Computed values

* Si(CH<sub>3</sub>)<sub>2</sub>(OH)(ads) → Si(CH<sub>3</sub>)<sub>2</sub>(ads) + OH(ads) on Mo(110): rev-vdW-DF2 Si-O distance in the transition state (breaking bond) 2.96 Å, magnitude of the transition state's imaginary frequency (rigid slab) 88 cm-1, net Bader charge on the adsorbate in the transition state -0.76 e, zero-point correction to the forward barrier -0.06 eV
* OSiO* → SiO* + O* on Rh(111): rev-vdW-DF2 Si-O distance in the transition state (breaking bond) 2.17 Å, magnitude of the transition state's imaginary frequency (rigid slab) 211 cm-1, net Bader charge on the adsorbate in the transition state -0.26 e, zero-point correction to the forward barrier -0.03 eV
* OSiO* → SiO* + O* on Ru(0001): rev-vdW-DF2 Si-O distance in the transition state (breaking bond) 2.12 Å, magnitude of the transition state's imaginary frequency (rigid slab) 173 cm-1, net Bader charge on the adsorbate in the transition state -0.63 e, zero-point correction to the forward barrier -0.04 eV